First-principles data

A surface Ru atom (bonded to 9 Ru, and to F of the adsorbate; 1.2 Å below the adsorbate-free surface's top heavy atom; one of 3 alike) beside reacted ClF3 (split into Cl (on Ru) and 3 × F (on Ru)) on O-precovered Ru(0001) (0.25 ML, hcp sites, 2×2) (coverage 0.99 per nm²) was studied in r2SCAN ΔSCF on r2SCAN+rVV10 geometries (remark: its lab check passed, but had no case like this; other products may be lower), where its Ru 3d5/2 binding energy (referenced to the Fermi level, calibrated to one measured line) equals 280.03 eV, its XPS chemical shift of Ru 3d5/2 from the substrate component equals 0.04 eV, its initial-state component of the Ru 3d5/2 binding energy shift with respect to the substrate line equals 0.12 eV and its final-state component of the Ru 3d5/2 CLS (referenced to the substrate line) equals -0.08 eV.
Within r2SCAN on HSE06 geometries, Zr in an interstitial position in Si (charge +2, spin 1, about C3v symmetry, nucleus: Si with 4 Si at 2.34 to 2.46 Å and 1 Zr at 2.85 Å, 2.85 Å from the atom with the most spin, mean of 3 alike) (remark: the isotropic part lacks core polarization) is found to have a Si-29 contact hyperfine constant of -8.57 MHz and an axial component b of the ²⁹Si hyperfine tensor (A∥ = a + 2b) of -6.76 MHz.
the reaction BCl* → B* + Cl* on Mo(111) was studied in optB88-vdW//rev-vdW-DF2 (remark: not checked against measurements), where its ΔE of reaction with adsorbates at infinite separation equals -0.79 eV.
Within LDA, layered hexagonal (held flat) ZnO with Mg on 16.7% of the cation sites (clamped to the wurtzite phase's (0001) plane at -3% biaxial strain, one quasi-random Zn40Mg8O48 cell) (remark: not checked against measurements) is found to have an a-axis lattice constant of 3.099 Å and a c-axis length of 5.436 Å.
One H2 molecule in amorphous Al2SiO5 (at one cell's lowest site, centred 2.68 Å from the nearest atom of the undisturbed glass, closest contact H to O 2.50 Å) was studied in PBE0-D3(BJ) on r2SCAN+rVV10 geometries (remark: not checked against measurements; a learned potential made the glass), where its incorporation energy E_inc (free-gas reference, negative means bound) equals -0.15 eV.
Within HSE06 ΔSCF on r2SCAN geometries, an O atom (neighbours Ga at 1.83 Å (which has 4 O), Ga at 1.92 Å (4 O), In at 2.28 Å (4 O); 2.8 Å from the defect) at an O vacancy (charge 0; the missing O was bonded to 2 In and 2 Ga; nearest metals In at 1.6 Å, Ga at 2.0 Å, Ga at 2.4 Å, In at 2.6 Å and Zn at 2.9 Å) in amorphous InGaZnO4 (remark: not checked against measurements; a learned potential made the glass) is found to have an EB(O 1s) − ⟨EB(O 1s, defect-free film)⟩ of -0.77 eV.
gaseous BeS (name: beryllium monosulfide) was studied in binary-encounter-Bethe (BEB) theory on Hartree-Fock orbitals with an ωB97M-V threshold (remark: not checked against measurements), where its 10 eV total electron ionisation (EI) cross-section equals 0.419 Å², its 12 eV total electron ionisation (EI) cross-section equals 1.47 Å², its 15 eV total electron ionisation (EI) cross-section equals 3.03 Å², its 20 eV total electron ionisation (EI) cross-section equals 4.80 Å², its 30 eV total electron ionisation (EI) cross-section equals 6.55 Å² and its 50 eV total electron ionisation (EI) cross-section equals 7.32 Å².
In experiments on GaAs (F-43m), the defect level above the valence band is 0.035 eV (for Si, acceptor) and the defect level above the valence band is 0.0348 eV (for Si, acceptor, As site, low temperature). Within HSE06, Si on As's site in zinc-blende GaAs (space group F-43m) (remark: spin-orbit coupling matters here, and is left out; may be too deep; not checked against measurements) is found to have a (0/-) acceptor level above the valence band of 0.18 eV and a (0/-) acceptor level below the conduction band of 1.17 eV.
Within HSE06 on r2SCAN geometries, a Zn atom (bonded to 3 O at 1.85 to 1.93 Å) in a-In–Ga–Zn–O with cation ratio In:Ga:Zn = 1:3:6 (defect-free, quenched sample 2) (remark: such values missed their lab check; a learned potential made the glass) is found to have a QCC C_Q for Zn-67 of 56.0 MHz.
Within r2SCAN+rVV10//rev-vdW-DF2, the reaction 3/2 Zn(C2H5)2(g) + 1/2 [IrCl3]2(g) → Ir(s) + 3/2 ZnCl2(g) + 3/2 C2H4(g) + 3/2 C2H6(g) (remark: this method missed its lab check, putting depositions too far uphill) is found to have an electronic energy of reaction of -4.31 eV, a Gibbs free energy of reaction at 200 °C and 1 bar partial pressure of each gas of -5.88 eV, a Gibbs free energy of reaction at 300 °C and 1 bar partial pressure of each gas of -6.19 eV and a Gibbs free energy of reaction at 400 °C and 1 bar partial pressure of each gas of -6.49 eV.
The reaction O-Hf(NEtMe)3* → O-Hf(NEtMe)(NMeCHMe)* + HNEtMe (hydrogen transfer between ligands; following O-H* + Hf(NEtMe)4 → O-Hf(NEtMe)3* + HNEtMe; the grafted Hf is bonded to two O of the surface) on hydroxylated monoclinic-phase HfO₂ (1̄11), OH site density 2.3 per nm² terminal plus 2.3 per nm² bridging (1.31 nm² cell) was studied in rev-vdW-DF2//r2SCAN+rVV10 (remark: not checked against measurements), where its energy of reaction to the separated products equals 2.19 eV, its ΔEr at the best site identified, products at infinite separation equals 2.07 eV, its reaction energy, final state = products on the surface before desorption equals 1.07 eV and its desorption energy E_des (gaseous product) equals 1.11 eV.
Within optB88-vdW//r2SCAN+rVV10, the reaction O-H* + AlMe2(OiPr) → O-AlMe2* + iPrOH (AlMe2(OiPr) = isopropoxodimethylaluminium) on Cu₂O(100) with 5.6 bridging OH/nm² (model of native copper oxide) (1.43 nm² cell) (remark: r2SCAN+rVV10 missed its lab check on barriers; includes a rearrangement of the surface) is found to have a transition-state energy relative to the adsorbed state of 0.53 eV.
Within one-shot HSE06 on r2SCAN+rVV10 orbitals and geometries, an unsupported 2-cation-layer ZrO₂ (1̄11) slab cleaved from the monoclinic P21/c phase (with 4 H2O taken up on each face per 44 Å² cell) (remark: not checked against measurements; some molecules are loosely bound and turn easily; sensitive to the arrangement of H; the k-mesh can miss a band edge) is found to have a χ (bulk CBM, two-surface average) of 0.95 eV.
Within r2SCAN, the C-vacancy pair (C_Al–Vac_Al) in α-Al₂O₃ (charge -2, C3 symmetry, local vibrational mode: the highest of 2, 2-fold degenerate) (remark: its lab check passed, but had no case like this) is found to have a ¹²C→¹³C isotope shift of the harmonic frequency for the defect's C atom of -42.7 cm^-1.
Within optB88-vdW on rev-vdW-DF2 geometries, an ordered monolayer of the sulfonic acid C6H6O3S (R-SO3H → RSO3* + H*, R = phenyl, H* on a surface anion) on pristine (101) face of TiO₂ in the anatase structure (3.45 molecules per nm², 2 per cell) (remark: this kind of calculation missed its lab check; such changes were mostly too negative) is found to have a Φ_coated − Φ_uncoated (step in E_vac at zero band bending) of -1.16 eV.
Within r2SCAN+rVV10, initially bare Ge(100), with buckled dimers (p(2×2)), after adsorbing 3.1 H per nm² (1.28 nm² cell) (remark: from a provisional projection) is found to have a mean ICOHP of the intact Ge–Ge back bonds before modification, for surface Ge bonded to 1 H of the added atoms of -4.86 eV and a ⟨ICOHP⟩ of intact Ge–Ge backbonds, after modification, surface Ge with 1 added H of -5.03 eV.
In experiments on LaOs2 (Fd-3m), a = 7.737 Å (C15). C15 LaOs₂ was studied in r2SCAN, where its cell parameter a equals 7.725 Å.
o-ZrO₂:Ce (Pca2₁, 6.25% of cations) with the dopants filling successive neighbouring cation planes stacked along [010] (stress-free, Zr30Ce2O64 cell) was studied in r2SCAN+rVV10, where its density ρ equals 6.102 g/cm³ and its effective polar phonon wavenumber equals 297 cm^-1.
gaseous TaMe4 (name: tetramethyltantalum) was studied in ωB97M-V without VV10//ωB97X-D3(BJ) (remark: a structure keeps a stray imaginary mode), where its dipole moment μ equals 0.00 D.
an isolated pair of neutral Sc and Ag atoms (lowest electronic state found, head-on collision, by centre-of-mass energy) was studied in scalar-relativistic LDA (remark: not checked against measurements), where its minimum interatomic separation R_min in a collision at 1000 eV equals 0.594 Å and its minimum interatomic separation R_min in a collision at 3000 eV equals 0.4072 Å.
Within TASK on r2SCAN geometries, Ga-doped 3C-SiC (F-43m) with 3.12% of the Si sites substituted (1.5×10²¹ cm⁻³) (periodic array of neutral dopants, at the undoped r2SCAN lattice, no spin-orbit coupling) (remark: not checked against measurements) is found to have an energy difference between the valence band edge and the Fermi level (Ev − EF) of 0.142 eV and a CBM position above EF of 2.110 eV.
a single gas-phase pair of neutral Ti and Nb atoms (lowest electronic state found, head-on collision, by centre-of-mass energy) was studied in scalar-relativistic ωB97M-V (remark: not checked against measurements), where its minimum interatomic separation R_min in a collision at 1 eV equals 1.630 Å, its minimum interatomic separation R_min in a collision at 3 eV equals 1.559 Å, its minimum interatomic separation R_min in a collision at 10 eV equals 1.423 Å, its minimum interatomic separation R_min in a collision at 30 eV equals 1.247 Å, its minimum interatomic separation R_min in a collision at 100 eV equals 1.017 Å and its minimum interatomic separation R_min in a collision at 300 eV equals 0.802 Å.
Off-center Cl on the Rh site in RhSi (space group Pnma) was studied in LAK + defect scattering theory (remark: not checked against measurements; only the initial slope, as a whole at.% may add far less; may not be converged with the cell's size; may depend on the cell's size), where its Tr(Δρ0)/(3c) (c → 0) equals 238 μΩ cm per at.%.
Within ωB97X-D3(BJ), gaseous RuH(NH2)(CO)4 is found to have a μ of 1.73 D.
adsorbed C₆H₆ on the Si-terminated (112) surface of tetragonal WSi₂ (1.24 nm² cell) was studied in RPBE//rev-vdW-DF2 (remark: not checked against measurements), where its coverage-averaged adsorption energy at 0.8/nm², per adsorbate, negative when stable equals 0.12 eV and its coverage-averaged adsorption energy at 1.6/nm², per adsorbate, negative when stable equals 0.28 eV.
Within r2SCAN-D4//PBE0-D3(BJ), the gas-phase reaction Si(nPr)Cl3 + HF → Si(nPr)FCl2 + HCl is found to have a ΔrH(298 K) of -51.0 kJ mol⁻¹.
the reaction AlH(CH₃)₂I* + Cu* → Al(CH₃)₂I* + CuH* on Al-terminated θ-CuAl₂(001) was studied in RPBE//rev-vdW-DF2 (remark: the surface itself rearranges; only an estimate, as no saddle converged), where its Ea relative to separately adsorbed reactants equals 1.02 eV.
Within rev-vdW-DF2, Al(N(CH3)2)2F adsorbed on Al/Ir-terminated IrAl(110) (remark: this method missed its lab check) is found to have an adsorption energy E_ads (negative = bound) of -2.98 eV and a formation energy relative to Al(s), CH₄(g), NH₃(g), HF(g) and H₂(g) of -1.01 eV.
A S substitutional on N in beta-Si₃N₄ (on the N site with 3 Si neighbours at a mean 1.74 Å, net spin 1 μB at charge -2 and 0 μB at charge -3, in a metastable form at charge -3) was studied in DD-r2SCAN (remark: it has rearranged away from the named sites; one charge is never the lowest (negative U); such values missed their lab check), where its photon energy of vertical emission on electron capture at charge -2, if radiative equals 0.64 eV, its vertical photoionization energy for electron emission from charge state -3 equals 2.84 eV, its vertical emission energy for radiative capture of a hole by the defect in charge state -3 equals 4.11 eV and its E_opt (vertical), hole photoionization to the valence band from charge -2 equals 6.31 eV.
Within rev-vdW-DF2, a supported Rh2 cluster on low-cristobalite SiO₂(101) covered with OSiMe3 at 2.4 groups/nm² and OH at 2.4 groups/nm² (lowest form found, unreacted with the surface) (remark: the same calculation in r2SCAN+rVV10 missed its lab check; an atom lies within the surface; may include a change of the surface itself; rests on an intact structure that is metastable against reacting with the surface; the flat form isn't level) is found to have an average adatom–adatom binding energy per atom of the cluster, isolated-adatom reference (positive = attractive) of 0.64 eV and a detachment energy of one atom to an isolated adatom of 1.29 eV.
the gas-phase dissociative ionization e⁻ + BCl2(OiPr) → BCl(OiPr)⁺ + Cl + 2 e⁻ was studied in CCSD(T)//ωB97X-D3(BJ) (remark: not checked against measurements), where its thermodynamic threshold (T = 0 K) equals 11.42 eV.
A Zn atom (bonded to 4 O; to 5 O without the defect; 2.57 Å from the defect) at an O vacancy (charge 0; the missing O was bonded to 1 In, 2 Ga and 1 Zn; nearest metals Ga at 1.6 Å, In at 1.7 Å, Ga at 2.5 Å, Zn at 2.6 Å and In at 3.8 Å) in a-In–Ga–Zn–O with cation ratio In:Ga:Zn = 1:2:1 was studied in r2SCAN (remark: not checked against measurements; a learned potential made the glass; with the core hole its sign may differ), where its initial-state Zn 1s core-level shift (CLS) from the mean Zn binding energy in the defect-free film equals 0.39 eV and its initial-state ΔBE(Zn 1s) vs. the same atom without the defect equals 0.11 eV.